the reaction Cu(CF3C(O)CC(CF3)O)(cod)* → Cu(cod)* + CF3C(O)CC(CF3)O* on Al/Cu-terminated η2-CuAl(001) (axes b < c < a) (cod: 1,5-cyclooctadiene) was studied in RPBE//rev-vdW-DF2 (remark: this method puts whole depositions too far uphill), where its reaction energy E$_{rxn}$, non-interacting separate adsorbates equals -0.60 eV. Within r²SCAN+rVV10, the short-circuited Ru/wz-AlN/Ru heterostructure with all layers (0001)-oriented (8 cation planes thick, hcp Ru strained to fit the film, abrupt single-domain model, with 1 N added for each outermost cation at its top interface, polarized away from the top interface, at the interface that the polarization points away from) (remark: not checked against measurements) is found to have an areal density of contacts between nitrogen in the film and ruthenium in the electrode of 36.0 per nm², a smallest interatomic separation between film-side N and electrode-side Ru of 1.93 Å and a mean separation of film N and electrode Ru atoms in contact across the interface of 2.00 Å. A C atom (in CF; bonded to F, and to O and Hf of the surface) of reacted CF2 (split into CF (on Hf and O) and F (on Hf)) on bare monoclinic HfO2(-111) (coverage 0.76 per nm²) was studied in PBEsol ΔSCF on r²SCAN+rVV10 geometries (remark: its lab check passed, but had no case like this; other products may be lower; less sure, as electrons probably drifted into a level that the hole pulls down), where its C 1s BE (vs. E$_{vac}$ of the adsorbate-free surface, one-point calibration to experiment) equals 293.54 eV. InSb:Zn (F-43m, N_Zn = 9.0×10²⁰ cm⁻³, 6.25% of In sites) (periodically repeated neutral impurity, at the pure host's r2SCAN+rVV10 lattice constants, SOC not included) was studied in LAK on r²SCAN geometries (remark: the same calculation in HSE06 missed its lab check), where its shift of the absorption onset to higher energy on adding as many holes to the rigid bands of the undoped host equals 0.600 eV, its optical effective mass of the undoped host at the same hole concentration in the rigid-band approximation equals 0.405 m0 and its unscreened Drude plasma frequency of the pure host with equivalent rigid-band hole doping equals 1.75 eV. Within rev-vdW-DF2//r²SCAN+rVV10, EtOH adsorbed on fluorinated wurtzite ZnO(0001), with 5.6 bridging F per nm² (non-dissociative adsorption, θ = 0.92 nm⁻²) (remark: not checked against measurements; the slab has an unscreened polarization field; a bond of the surface opens) is found to have an E$_{ads}$ (negative for stable adsorption) of -1.24 eV. Within r²SCAN ΔSCF on r²SCAN+rVV10 geometries, an Al atom (in C6H18AlN3; bonded to 3 N, and to Ge of the surface) of reacted Al(NMe2)3 (inserted into a surface Ge-Si bond) on H/Si$_{0.5}$Ge$_{0.5}$(100)-(2×1) with two H per dimer, one on each atom (adsorbate coverage of 0.82 per nm²) (remark: its lab check passed, but had no case like this; one random arrangement of the alloy; its calibration, in a metal, may not carry over; other products may be lower) is found to have an Al 2p3/2 BE (vs. E$_{vac}$ of the adsorbate-free surface, one-point calibration to experiment) of 77.67 eV. One Ar atom in amorphous MgSiO3 (at one cell's bottleneck, in a ring of 3 Mg, 3 Si and 6 O atoms, centred 1.05 Å from the nearest atom of the undisturbed glass, closest contact Ar to Mg 2.29 Å) was studied in rev-vdW-DF2 on r²SCAN+rVV10 geometries (remark: not checked against measurements; a learned potential made the glass; bonds of the glass change; a lower path may be missing), where its E$_{TS}$ − E$_{gas}$ for permeation (TS: highest point of the easiest path through the glass, gas: free-gas reference state) equals 4.23 eV and its E$_{a}$ for diffusion (highest transition state on the easiest route through the glass vs. the most stable site) equals 3.92 eV. Within r²SCAN+rVV10, an O atom (in OH; bonded to H, and to 2 Pd of the surface; donating an H bond to O) of reacted H2O2 (split into 2 × OH (on Pd)) on clean Pd(111) (adsorbate coverage of 0.95 per nm²) (remark: other products may be lower) is found to have a d(O–H) of 1.01 Å, an adsorbate–surface O–Pd bond length of 2.07 Å, a H···O distance of the donated hydrogen bond of 1.63 Å and a perpendicular height above the outermost heavy atom of the adsorbate-free substrate of 1.5 Å.